Simulation summary

PBEsol on HSE06 geometries run on hexagonal GaN, As–F complex (As_N–F_N), charge +1, spin 1/2, about C1 symmetry, nucleus: Ga with 3 N at 1.93 to 1.94 Å and 1 As at 2.31 Å, 3.69 Å from the atom with the most spin (remark: this charge is never the stable one; the isotropic part lacks core polarization) finished: isotropic ⁶⁹Ga hyperfine coupling a = 50.0 MHz, axial ⁶⁹Ga hyperfine coupling b (A∥ = a + 2b) = 3.32 MHz
DD-PBE0 on HSE06 geometries run on zinc-blende GaAs, Ga–Ga complex (Ga_As–Ga_As), charge 0, spin 1, about Cs symmetry, nucleus: Ga with 4 Ga at 2.40 to 2.57 Å, part of the defect and with the most spin, mean of 2 alike (remark: the ground state is unsure; the isotropic part lacks core polarization) finished: isotropic ⁶⁹Ga hyperfine coupling a = -31.6 MHz, axial ⁶⁹Ga hyperfine coupling b (A∥ = a + 2b) = 35.8 MHz
DD-PBE0 on HSE06 geometries run on β-Ga2O3 in C2/m, Sn–Zn complex (Sn_Ga–Zn_Ga), charge +1, spin 1/2, on the Ga site with 4 O at a mean 1.84 Å and the Ga site with 6 O at a mean 2.00 Å, about Cs symmetry, nucleus: Ga with 4 O at 1.83 to 1.87 Å, 4.44 Å from the atom with the most spin, mean of 2 alike (remark: the isotropic part lacks core polarization) finished: isotropic ⁶⁹Ga hyperfine coupling a = -2.90 MHz, axial ⁶⁹Ga hyperfine coupling b (A∥ = a + 2b) = 0.75 MHz